Within DFT-PBEsol, the band of the O-H stretch of weakly hydrogen-bonded OH bonded to Si (2 modes per cell) at the reacting site before the step O-H* + O-HfBr3* → (O)2HfBr2* + HBr (earlier: HfBr4 binds at O-H and loses Br as HBr) on amorphous SiO2 with 4.1 OH per nm² (1.5 nm² cell) (remark: one small patch, and a learned potential made the glass) is found to have an average length of the bonds undergoing the stretching vibration of 0.982 angstrom.
A defect pair of a nitrogen substitutional on oxygen and a carbon substitutional on oxygen in HfO<sub>2</sub> (hafnium oxide) (Pca2<sub>1</sub>) (lowest-energy configuration for each charge state) was studied in DFT-r2SCAN (remark: the supercell may bias an open shell's anisotropy; not checked against measurements), where its rate of change of formation energy with (001) in-plane biaxial tensile strain at charge 0 equals -321 meV/% and its strain derivative of the defect formation energy under uniaxial tension along [100], charge state 0 equals -128 meV/%.
an isolated In adatom on Cl-passivated Si(111) with one Cl per top-layer Si atom was studied in r2SCAN+rVV10 (remark: may depend on the cell and k-mesh), where its d<sub>min</sub>(adatom–Cl) at the saddle point of the lowest-energy hopping path equals 2.76 angstrom, its height above the topmost atom of the clean surface at the saddle point of the lowest-barrier hop equals 1.69 angstrom and its abs(μ<sub>spin</sub>) on the adatom (Hirshfeld, easiest-hop saddle) equals 0.00 μ_B.
Within r2SCAN-D4//ωB97X-D3(BJ), ReCl<sub>5</sub> + H<sub>2</sub>O<sub>2</sub> → Re(OOH)Cl<sub>4</sub> + HCl (gas-phase protonolysis) (remark: the same calculation in ωB97M-V missed its lab check on activation energies; strong spin-orbit coupling is left out) is found to have a TS enthalpy relative to isolated reactants (triplet surface, T = 298 K) of -16.5 kJ mol⁻¹.
Within r2SCAN+rVV10, polar orthorhombic (Pca21) HfO2 with Ca on 6.25% of the cation sites and W on 6.25% of the cation sites (stress-free, one quasi-random Hf28Ca2W2O64 cell, uniform polarization reversal with the polar and spacer layers swapping roles) (remark: not checked against measurements; another path to the same state is lower) is found to have a transition-state energy for polarization switching, relative to the initial polar state of 64.4 meV per formula unit.
Within RPBE//rev-vdW-DF2, the loss of one N atom from adsorbed N<sub>2</sub>O to the Ru(0001) surface, leaving NO* and N*, at a CH<sub>2</sub>CHCHCH<sub>2</sub> precoverage of 2.0 per nm² (simulation cell of 1.02 nm² in the surface plane) (remark: the clean surface's value is doubtful) is found to have a change in transition-state energy from the clean surface, with both energies relative to the gas of -0.10 eV.
Within HSE06-D3(BJ)//r2SCAN+rVV10, the reaction N-H* + SiH3(NEt2) → N-SiH3* + HNEt2 (first ligand exchange) on β-Si3N4(0001) with 6.0 NH2 and 6.0 NH per nm² (1.50 nm² cell) is found to have an E<sub>LUMO</sub> − E<sub>vac</sub> of the slab after reaction, with any gaseous byproduct removed of -0.81 eV.
Within DD-PBE0 on HSE06 geometries, a titanium substitutional on aluminum in wurtzite aluminum nitride (P6<sub>3</sub>mc) (charge 0, spin 1/2, about Cs symmetry, nucleus: Al with 4 N at 1.86 to 1.90 Å, 3.17 Å from the atom with the most spin, mean of 2 alike) (remark: the isotropic part lacks core polarization) is found to have a ²⁷Al isotropic hyperfine coupling constant of 13.3 MHz and a ²⁷Al anisotropic hyperfine constant b (A∥ = a + 2b) of 1.05 MHz.
Within ωB97M-V/SMD//B3LYP-D4, the cleavage of the Si–O bond by aqueous HF<sub>2</sub>⁻ in the SiF<sub>3</sub>-OSi(OH)<sub>3</sub> cluster model of SiO<sub>2</sub> (6 extra explicit H2O, [etchant] = 1 M, associative pathway) (remark: this method missed its lab check; the change with temperature is unreliable) is found to have a Gibbs free energy of activation ΔG‡ at 80 °C for the greatest climb from the reactants or any previously reached minimum (whether or not on the path) of 29.5 kJ mol⁻¹ and a base-10 logarithm of the per-bond Eyring rate in s⁻¹ at 80 °C and an etchant concentration of 1 mol L⁻¹ of 8.5.